Calculated properties

Crystal  Symmetry  Case  Method  Remark  Result  measured
magnesium dicarbide (MgC2)  P42/mnm, tetragonal  (110) face, film 11.1 angstroms in thickness  r2SCAN  -  calculated bandgap energy 2.8 eV  -
GaLaPd  P-62m, hexagonal  (10-10) face, film 6.2 angstroms in thickness  r2SCAN+rVV10+SOC  doubtful: it includes the strain energy of another functional's geometry  surface energy σ 1.3 J/m²  -
Ti6VMoC6N2  Pm  -  PET-OMAD-S (machine-learned potential)  -  bulk modulus K 265 GPa  -
barium orthothiosilicate (Ba2SiS4)  P21/m, monoclinic  neutral Li_i defect, 28-atom supercell, elemental reference states  HSE06  doubtful: it includes the strain energy of another functional's geometry  formation enthalpy 1.1 eV  -
TaTe5  Cmcm, orthorhombic  2D form, layer count 1  r2SCAN+D3(BJ)  -  electronic density of states near the Fermi level (within about 0.2 eV) 0.396 states/eV per atom  -
Al4InP3Sb2  Cm, monoclinic  Sn_Sb defect (site 2 of 2), 1 out of 6  LDA  -  calculated maximum bandgap in the neighbourhood of the Fermi energy 0.404 eV; calculated ε(lowest unoccupied) − ε(highest occupied) 0.000 eV  -
TiS2  I41/amd  Mn substituting for Ti, 1 in 8  HISS  -  calculated maximum bandgap in the neighbourhood of the Fermi energy 0.290 eV; calculated ε(lowest unoccupied) − ε(highest occupied) 0.290 eV; M_tot per cell 3 μ_B; maximum site-projected spin moment 3.382 μ_B  undoped TiS2 (1T, P-3m1): band gap = 0.17 eV
BGa4P5  R3m, rhombohedral  (11-20) face, film 5.6 angstroms in thickness  LDA  -  calculated lowest direct band-gap energy E_dir 0.239 eV  -
Al5Co2Ta  P2/m, monoclinic  -  r2SCAN  -  mean atomic volume 14 Å3/atom  -
Mo5Ta4  I4/mmm, tetragonal  Hf_Ta defect, 1 out of 12  rev-vdW-DF2  -  electronic density of states near the Fermi level (within about 0.4 eV) 0.708 states/eV per atom  -
CaGa2Pt3  P6/mmm, hexagonal  -  HSE12+SOC  doubtful  electronic density of states near the Fermi level (within about 0.4 eV) 0.188 states/eV per atom  -
LaNiPt3Ga6  P-6m2  -  HSE06  doubtful  mixing energy relative to LaPt4Ga6 and LaNi4Ga6 in the P-6m2 structure -2.484 meV atom⁻¹  -
full-Heusler AuBa2Sb  -  (110) face, film 14.3 angstroms in thickness  HSE06  -  surface energy σ 0.5 J/m²  -
trilead tetraoxide (Pb3O4)  Pbam, orthorhombic  Ta_Pb defect (site 1 of 2), 1 out of 12  PBEsol  -  substitution energy E_sub -6.4 eV  -
Ge2Pd7Sn  I4/mmm, tetragonal  (100) face, film 8.0 angstroms in thickness  PET-MAD-S 1.6 (machine-learned potential)  -  surface energy σ 1.4 J/m²  -
Cl4CsCu2Tl  I222, orthorhombic  (010) face, film 11.9 angstroms in thickness  LDA  doubtful: it includes the strain energy of another functional's geometry  surface energy σ 0.2 J/m²  -
Mg2ScSn3  Cmmm, orthorhombic  (100) face, film 4.5 angstroms in thickness  MACE-MPA-0 (machine-learned potential)  -  surface energy σ 0.6 J/m²  -
CuK2NbSe4  Fddd, orthorhombic  -  r2SCAN  -  mean atomic volume 29 Å3/atom  -
HgMgS2  Pmn21, orthorhombic  -  PBEsol  doubtful  static dielectric constant κ 12  -
AsMgPd2  Pnma, orthorhombic  neutral Pd_Mg defect, 32-atom host supercell  HSE06  -  electronic density of states near the Fermi level (within about 0.4 eV) 0.284 states/eV per atom  -
Pb4SSe3  Pmm2, orthorhombic  neutral V_Pb defect (site 1 of 3), 32-atom host supercell  r2SCAN+rVV10  -  average outward displacement of the defect's nearest neighbors 0.042 Å; largest displacement of a host atom 0.126 Å  -
Bi2SbSe3  P-3m1, trigonal  Sn_Bi defect (site 2 of 2), 1 out of 12  r2SCAN+D3(BJ)  doubtful  lattice parameter c 23.40 Å  -
Ir3Si  I4/mcm  Rh substituting for Ir (13-fold site), 1 in 24  HSE06  doubtful: it includes the strain energy of another functional's geometry  substitution energy E_sub -0.2 eV  -
In3GaAl2N6  C2  (100) surface, 5.0 Å film  PBEsol  -  calculated bandgap energy 0.7 eV  -
gadolinium titanate (Gd2Ti2O7)  Fd-3m, cubic  Ca_Gd defect, 1 out of 8  HSE06  doubtful: the run may have ended in a false, metastable or unconverged electronic or spin state  calculated maximum bandgap in the neighbourhood of the Fermi energy 4.127 eV; calculated ε(lowest unoccupied) − ε(highest occupied) 0.000 eV  undoped Gd2Ti2O7 (cubic pyrochlore, Fd-3m): band gap = 3.5 eV
Co2Ni3Pt  Amm2, orthorhombic  neutral V_Pt defect, 36-atom host supercell  r2SCAN  -  electronic density of states near the Fermi level (within about 0.4 eV) 1.047 states/eV per atom; spin polarization near the Fermi level -71.91 %; M_tot per cell 38.76 μ_B; maximum site-projected spin moment 2.096 μ_B  -
Cu2GeTe4Zn  I-42m, tetragonal  -  BEEF-vdW  -  calculated maximum bandgap in the neighbourhood of the Fermi energy 0.348 eV; calculated ε(lowest unoccupied) − ε(highest occupied) 0.000 eV  -
PbTe3  P4/nmm, tetragonal  Al_Pb defect, 1 out of 8  HSE06  -  electronic density of states near the Fermi level (within about 0.4 eV) 0.375 states/eV per atom  -
AgLiMn2Se6Ti  P312, trigonal  -  PBEsol  -  enthalpy of formation -0.6 eV/atom  -
InPd2Sb  P-6m2, hexagonal  Mg_In defect, 1 out of 8  r2SCAN  -  electronic density of states near the Fermi level (within about 0.4 eV) 0.455 states/eV per atom  -
Zr2Ti2N3  C2/m  -  PBEsol  -  mean atomic volume 12 Å3/atom  -
Cd2Hg3Zn3S8  P-4  Al substituting for Zn (site 1 of 2), 1 in 6  SevenNet-l3i5 (machine-learned potential)  -  substitution energy E_sub -0.8 eV  -